Simulation summary

1. Fe3NiB2 in Fmm2, (110) face, 3.6 Å thick film: LDA WF 4.57 eV
2. Mn3Sn, (0001) thin film, with a thickness of about 8 Å: PBE total magnetic moment per atom 1.61 μ_B/atom